Simulation summary

α-cristobalite SiO2(101) terminated by 4.9 non-geminal single silanol groups per nm², reaction O-Co(C5H5)* + H2S → O-Co(SH)* + CpH (co-reactant's ligand exchange; following O-H* + CoCp2 → O-Co(C5H5)* + CpH; the grafted Co is bonded to one O and one OH of the surface), 1.63 nm² cell / transition-state theory on r2SCAN+rVV10 (remark: this method missed its lab check on barriers; a higher saddle may lie on the way; a spin crossing wasn't calculated; its electronic state is in doubt; the products lie above the transition state; the reference surface isn't in its lowest form) / log10 of the reaction rate per free site in s⁻¹ from the gas at 1 Torr and 300 °C 4.6 / log10 of the reaction rate per free site in s⁻¹ from the gas at 1 Torr and 400 °C 4.1